| Compound | Symmetry | Method | Remark | Magnetization M [μB/atom] |
|---|---|---|---|---|
| Lu₃BO₆ | Cmc2₁, No. 36 | DFT-PBE | - | 0.00 |
| Tl2VF6 | I4/mmm | r²SCAN+U | the magnetic order is undecided | 0.11 |
| Ca6Y2O9 | P-31m | DFT-r2SCAN | - | 0.00 |
| NiSn3S6 | C2/m | DFT-r2SCAN | - | 0.00 |